Calculated properties

With r²SCAN+U, we obtain for Al1 Cu1 Ga1 O4 [P4122] a Cu 3d electron count per atom (filled states) of 9.2, a Cu 3d-band center vs. VBM (occupied states) of -3.38 eV, a Ga 4s electron count per atom (filled states) of 0.5, a Ga 4s-band center vs. VBM (occupied states) of -6.59 eV, a Ga 4p electron count per atom (filled states) of 0.8 and a Ga 4p-band center vs. VBM (occupied states) of -4.49 eV.